DFT results

Within DFT-LDA, anatase TiO$_2$ co-doped with 2 Ga and 1 Mo on Ti sites per 16 formula units (lowest-energy config. found, stress σ = 0) (remark: the same calculation in r2SCAN+rVV10 missed its lab check; these methods wrongly put other TiO2 phases below rutile) is found to have an energy relative to rutile of 6.9 meV per formula unit.

Within r2SCAN+rVV10, the anatase polymorph of TiO$_2$ doped substitutionally with 1 Dy (for Ti) and interstitially with 1 H per 16 formula units (lowest-energy config. found, stress σ = 0) (remark: this method missed its lab check; the rutile cell can't hold a distortion that may lower it; these methods wrongly put other TiO2 phases below rutile) is found to have an energy relative to rutile of 7.3 meV per formula unit.

bismuth- and fluorine-doped TiO$_2$ of the α-PbO$_2$ type (1 Bi in place of titanium and 1 F in place of oxygen in 16 formula units) (lowest-energy config. found, stress σ = 0) was studied in HSE06 on r2SCAN+rVV10 geometries (remark: the same calculation in r2SCAN+rVV10 missed its lab check; the rutile cell can't hold a distortion that may lower it; these methods wrongly put other TiO2 phases below rutile; the α-PbO2-type cell's phonons weren't tested), where its energy relative to rutile equals -17.3 meV per formula unit.

Within DFT (PBEsol), scandium- and chlorine-doped TiO$_2$ of the α-PbO$_2$ type (1 Sc in place of titanium and 1 Cl in place of oxygen in 16 formula units) (lowest-energy config. found, stress σ = 0) (remark: the same calculation in r2SCAN+rVV10 missed its lab check; the rutile cell can't hold a distortion that may lower it; these methods wrongly put other TiO2 phases below rutile; the α-PbO2-type cell's phonons weren't tested) is found to have an energy relative to rutile of 0.0 meV per formula unit.